DFT results

crystal & space group & system & method & unit-cell parameter a [Å] & unit cell dimension c [Å] & average distance from the impurity site to the 4 nearest atoms [Å] & lattice volume change on a per-atom basis [%] \\
\hline
chalcopyrite cadmium germanium arsenide & I4̄2d, No. 122 & P replacing As (P_As), site fraction 1/16 & r2SCAN & 5.973 & 11.24 & 2.470 & -0.727 \\